Simulation summary

CsK2Au3Sb2 [R-3m]; HSE12; energy at which optical absorption first reaches 10 per micrometre: 2.245 eV; optical reflectance for 589 nm light: 34.64 %; n(589 nm): 3.840; 589 nm extinction coefficient: 0.273; n(193 nm): 1.232; 193 nm extinction coefficient: 1.249
Ruddlesden-Popper barium orthostannate, uniaxially strained by +2% along [110], zero transverse strain; r2SCANh; energy at which optical absorption first reaches 10 per micrometre: 4.999 eV; optical reflectance for 589 nm light: 10.59 %; n(589 nm): 1.965; 589 nm extinction coefficient: 0.000; n(193 nm): 2.424; 193 nm extinction coefficient: 0.460
MgZnGa4O8 [Amm2], on the lattice of MgZnAl4O8; r2SCAN; energy at which optical absorption first reaches 10 per micrometre: 5.606 eV; optical reflectance for 589 nm light: 10.17 %; n(589 nm): 1.936; 589 nm extinction coefficient: 0.000; n(193 nm): 2.223; 193 nm extinction coefficient: 0.243; vs experiment: unstrained Zn0.5Mg0.5Ga2O4 (alloy, spinel, Fd-3m): refractive index = 2.013 (single crystal, at 300 nm, ellipsometry)
zircon scandium vanadate, -3.6% [001] uniaxial strain; TPSS; energy at which optical absorption first reaches 10 per micrometre: 3.852 eV; optical reflectance for 589 nm light: 17.72 %; n(589 nm): 2.454; 589 nm extinction coefficient: 0.000; n(193 nm): 2.533; 193 nm extinction coefficient: 1.606